DFT results

V_O with added F near the a-ZrO2/a-Al2O3 interface, 0.1 Å into the a-Al2O3 from interface 1 by HISS (remark: one site in one model; the same calculation in HSE06 missed its lab check) -> E(+2/+1) − EV, with EV of amorphous ZrO2 1.03 eV